Within r2SCAN, Nb₂Se (C2/m, #12) is found to have a volume of 20.9 Å³/atom. Within r²SCAN+rVV10, CsInSe₂ (C2/c, #15) is found to have a density of 4.63 g/cm³, an energy above competing phases of 53 meV/atom and a cohesive energy of 3.31 eV/atom. Within r²SCAN+U, Cs₃VMo₂(SO₄)₆ (P3̄, #147) is found to have a density of 3.57 g/cm³ and an energy above competing phases of 1 meV/atom. LiB₃N (P3̄m1, #164) was studied in r2SCAN, where its bulk modulus equals 135 GPa.